DFT results

According to LAK on r²SCAN geometries, an O atom (bonded to 1 Ga and 3 Zn; 3.15 Å from the defect) at an O vacancy (charge 0; the missing O was bonded to 3 In and 1 Zn; nearest metals In at 1.7 Å, Zn at 1.7 Å, In at 2.3 Å, In at 2.6 Å and Ga at 3.6 Å) in amorphous-phase InGaZnO₄ (remark: such values missed their lab check; a learned potential made the glass) has a ¹⁷O C_Q of -2.84 MHz.